Simulation summary

compound; symmetry; method; remark; formation energy [eV per atom]
TiNiCuSi2; I-4m2; LDA; -; -0.52
TaPt2; Immm; r2SCAN; -; -0.80
Au5Cd; P-62m; PET-MAD-S 1.6 (machine-learned potential); -; -0.08
MgLa2InN; P4/mmm; BLYP; doubtful: it includes the strain energy of another functional's geometry; -0.81
ZnAlPSe; R3m; TPSS; doubtful: it includes the strain energy of another functional's geometry; -0.65
ZnRuGa; Cmcm; r2SCAN; -; -0.18
ZrSn2Te6; P-31m; r²SCAN+rVV10; doubtful: it relaxed to a cell whose proportions differ from the given one's by over 8%; -0.38
GaAlSb2; P21/m; r2SCAN; -; -0.12
MgPt2Al; I4/mmm; RPA@r²SCAN; -; -0.96
CaLaNi; I4mm; rSCAN; -; -0.09
CuHgInTe3; Cm; PET-OMAD-S (machine-learned potential); -; -0.18
SrCdIn2Sn; I4mm; SevenNet-0 (machine-learned potential); -; -0.33
RuRh; P-6m2; RPA@r²SCAN; -; 0.01
VMoIrCu; Pmmm; PBEsol; -; -0.12
BaAu2Sb2; P21/m; PET-OMat-S (machine-learned potential); -; -0.61
SrLa2Te2F4; I4/mmm; PBEsol; -; -3.13
BaIrNiAs2; I-4m2; PBEsol; -; -0.62
Ca9Te2Se; C2/m; MACE-MPA-0 (machine-learned potential); -; -0.77
CsLiSeO4; F-43m; LAK; -; -1.62
CsK2BiF6; R3; PBEsol; -; -2.66
SnGe; C2/m; PET-OMat-S (machine-learned potential); -; 0.14
LaPt4Pd; F-43m; TM; -; -0.62
LiCa2AgF6; R3; r2SCAN; -; -3.32
HfZrSn2As2; P4mm; PBEsol; -; -0.55
RbCaAs; P4/nmm; PBEsol+D3; -; -1.00
CsRb2Ir3Se6; Cm; r2SCAN; -; -0.73
AgGaCl4; I-4; HSE06; -; -1.07
Ba2RuAlO6; Fm-3m; rSCAN; "not the ground state; doubtful: it includes the strain energy of another functional's geometry"; -2.58
Mg2LaAg; F-43m; PBEsol; -; -0.19
CaInAl; P-62m; r2SCAN; -; -0.36
Rb2AcYS4; P2/m; PBEsol; -; -1.89
SnZn3Se3Te; P3m1; r2SCAN; -; -0.58